Computed values

- LaPtAl2Ge (I4mm): DFT (r2SCAN) DOS(EF) (with SOC) 0.26 per eV per atom
- Ca₄PdAu (C2/c, monoclinic): DFT (r2SCAN) DOS(EF) (with SOC) 0.54 per eV per atom
- Ra₂YbSnO₆ (Fm3̄m, cubic): DFT (r2SCAN) DOS(EF) (with SOC) 0.28 per eV per atom
- Y₂Ir₃GaSi₄ (P4̄m2, tetragonal): DFT (r2SCAN) DOS(EF) (with SOC) 0.45 per eV per atom
- CaMg₁₄Bi (Amm2, orthorhombic): DFT (r2SCAN) DOS(EF) (with SOC) 0.38 per eV per atom
- Co₂PtSi₄ (R3̄m, rhombohedral): DFT (r2SCAN) DOS(EF) (with SOC) 0.43 per eV per atom, E_coh (SOC) 5.13 eV/atom
- NbW3Be8 (P3m1): DFT (r2SCAN) DOS(EF) (with SOC) 0.26 per eV per atom, E_coh (SOC) 5.25 eV/atom
- Na₄Pd₃PaO₈ (C2/m, monoclinic): DFT (r2SCAN) DOS(EF) (with SOC) 0.07 per eV per atom
- Ag₃HfS₄ (P4̄3m, cubic): r²SCAN+rVV10 DOS(EF) (with SOC) 0.73 per eV per atom
- NaTlPb₂Se₄ (P2/m, monoclinic): r²SCAN+rVV10 DOS(EF) (with SOC) 0.32 per eV per atom
- La₃MnAl₃Sn₂ (P6̄2m, hexagonal): DFT (r2SCAN) DOS(EF) (with SOC) 0.46 per eV per atom
- HfZr2NiPt2Al3 (Amm2): DFT (r2SCAN) DOS(EF) (with SOC) 0.23 per eV per atom, E_coh (SOC) 5.74 eV/atom
- Mg3IrGa3 (C2/m): DFT (r2SCAN) DOS(EF) (with SOC) 0.34 per eV per atom
- Ir8PdZnB6 (Pmmm): DFT (r2SCAN) DOS(EF) (with SOC) 0.40 per eV per atom
- HfZr3Bi2As2 (P3m1): DFT (r2SCAN) DOS(EF) (with SOC) 0.26 per eV per atom
- Zr2AuGa (P4/mmm): DFT (r2SCAN) DOS(EF) (with SOC) 0.83 per eV per atom
- V3CrIr6 (P21/m): DFT (r2SCAN) DOS(EF) (with SOC) 0.67 per eV per atom, E_coh (SOC) 6.05 eV/atom
- ScHfRuRh (F-43m): DFT (r2SCAN) DOS(EF) (with SOC) 0.26 per eV per atom, E_coh (SOC) 6.28 eV/atom
- Hf₂Fe₂Al (Immm, orthorhombic): DFT (r2SCAN) DOS(EF) (with SOC) 0.54 per eV per atom, E_coh (SOC) 5.17 eV/atom
- Zr₄Ir₂N (Fd3̄m, cubic): DFT (r2SCAN) DOS(EF) (with SOC) 0.67 per eV per atom, E_coh (SOC) 6.91 eV/atom
- La₂Ir₃Ge (R3̄m, rhombohedral): DFT (r2SCAN) DOS(EF) (with SOC) 0.64 per eV per atom
- ZrAuZn (P6̄2m, hexagonal): DFT (r2SCAN) DOS(EF) (with SOC) 0.32 per eV per atom
- La8IrZn2 (C2/m): DFT (r2SCAN) DOS(EF) (with SOC) 0.85 per eV per atom, E_coh (SOC) 3.93 eV/atom
- TlAgTe₂ (P4/nmm, tetragonal): r²SCAN+rVV10 DOS(EF) (with SOC) 0.42 per eV per atom
- MnPt14Cu (P4/mmm): DFT (r2SCAN) DOS(EF) (with SOC) 1.08 per eV per atom, E_coh (SOC) 5.11 eV/atom
- Y₂Pt₄Ga₃Si (P4̄m2, tetragonal): DFT (r2SCAN) DOS(EF) (with SOC) 0.31 per eV per atom
- VCrRhIr (Pmmm, orthorhombic): DFT (r2SCAN) DOS(EF) (with SOC) 0.65 per eV per atom, E_coh (SOC) 5.29 eV/atom
- Ba2Ni4InSn (P-3m1): DFT (r2SCAN) DOS(EF) (with SOC) 0.70 per eV per atom
- AgNpI₆ (C2/m, monoclinic): r²SCAN+rVV10 DOS(EF) (with SOC) 0.35 per eV per atom
- Pd5Pt4Zn4 (I4/m): DFT (r2SCAN) DOS(EF) (with SOC) 0.54 per eV per atom
- TaPd₂Zn (P4/mmm, tetragonal): DFT (r2SCAN) DOS(EF) (with SOC) 0.46 per eV per atom
- Ag2PbBiF8 (P-1): DFT (r2SCAN) DOS(EF) (with SOC) 0.58 per eV per atom